Computed values

Formula; Symmetry; Case; Theory; γ_surf [J m⁻²]
Fe(TeO₃)F; P2₁/c, No. 14; (001) surface plane, F termination above FeO; r2SCAN+U; 0.7